First-principles data

According to GGA-PBEsol, a neutral O vacancy (next to 2 Sb and 1 Ta) in TaSbO5 (Pm) (28-atom cell) has a mean outward shift of the defect site's first shell of neighbours of 0.029 Å and a largest shift of a host atom of 0.358 Å.
At the GGA-PBEsol level, MgCdZn2Se3S (Cm) shows a volume of 23.8 Å³ per atom.